{"compound": "normal spinel magnesium aluminium oxide", "system": "Ni substitutional on Mg (Ni(Mg)), substituted fraction x = 1/8", "method": "hybrid DFT (HSE06)", "remark": "doubtful: it includes the strain energy of another functional's geometry", "substitution energy [eV]": 3.23}
{"compound": "orthorhombic Hf3CP", "space_group": "Cmcm", "system": "S substitutional on C (S(C)), substituted fraction x = 1/6", "method": "DFT (r2SCAN)", "substitution energy [eV]": -0.23}
{"compound": "tetragonal BaSe2S", "space_group": "P-42_1m", "system": "K substitutional on Ba (K(Ba)), substituted fraction x = 1/8", "method": "DFT (r2SCAN)", "substitution energy [eV]": 3.02}
{"compound": "cubic AlPtFeHf", "space_group": "F-43m", "system": "In substitutional on Al (In(Al)), substituted fraction x = 1/8", "method": "hybrid DFT (HSE06)", "remark": "doubtful", "substitution energy [eV]": -1.19}
{"compound": "Au5Cu", "space_group": "P-62m", "system": "Ag substituting for Au (next to 9 Au and 3 Cu), 1 in 30", "method": "r2SCAN+rVV10", "substitution energy [eV]": -0.09}
{"compound": "tetragonal MnAl (manganese aluminum)", "space_group": "P4/mmm", "system": "Sb substitutional on Al (Sb(Al)), substituted fraction x = 1/16", "method": "PET-OMat-S (machine-learned potential)", "substitution energy [eV]": 1.37}
{"compound": "Ni2AuIn2", "space_group": "P3m1", "system": "Pd substituting for Au (6-fold site), 1 in 6", "method": "hybrid DFT (HSE06)", "remark": "doubtful: it includes the strain energy of another functional's geometry", "substitution energy [eV]": -0.10}
{"compound": "P4N3Cl11", "space_group": "R3", "system": "Si substituting for N, 1 in 6", "method": "PBEsol+D3", "remark": "doubtful: it includes the strain energy of another functional's geometry", "substitution energy [eV]": 3.30}
{"compound": "Cu3Au-type Ir3Nb", "system": "Ru substitutional on Nb (Ru(Nb)), substituted fraction x = 1/8", "method": "DFT (PBEsol)", "substitution energy [eV]": 3.25}
{"compound": "RhNi5Cu6", "space_group": "P2/m", "system": "Fe substituting for Ni (next to 8 Cu and 4 Ni), 1 in 10", "method": "DFT (PBEsol)", "substitution energy [eV]": 0.07}
{"compound": "hexagonal VMo3S6Se2", "space_group": "P-6m2", "system": "Cl substitutional on S (Cl(S)) (site 2 of 3), substituted fraction x = 1/18", "method": "r2SCAN+rVV10", "remark": "doubtful", "substitution energy [eV]": 1.08}
{"compound": "GaAlNAs", "space_group": "P2221", "system": "Sb substituting for As, 1 in 8", "method": "DFT (PBEsol)", "substitution energy [eV]": 1.41}
{"compound": "Li7TaO6", "space_group": "R3", "system": "Zn substituting for Li (site 2 of 3), 1 in 14", "method": "DFT (PBEsol)", "substitution energy [eV]": 3.86}
{"compound": "rhombohedral Sn4SbP2", "space_group": "R-3m", "system": "In substitutional on Sn (In(Sn)) (6-fold site), substituted fraction x = 1/16", "method": "r2SCAN+rVV10", "remark": "doubtful: it includes the strain energy of another functional's geometry", "substitution energy [eV]": -0.16}
{"compound": "monoclinic Zn4Cd4SSe7", "space_group": "Pm", "system": "Tl substitutional on Cd (Tl(Cd)) (site 4 of 4), substituted fraction x = 1/8", "method": "hybrid DFT (HSE06)", "remark": "doubtful: it includes the strain energy of another functional's geometry", "substitution energy [eV]": 1.73}
{"compound": "ε-cobalt monosilicide", "system": "Ti substitutional on Co (Ti(Co)), substituted fraction x = 1/16", "method": "OFR2", "remark": "doubtful", "substitution energy [eV]": 1.78}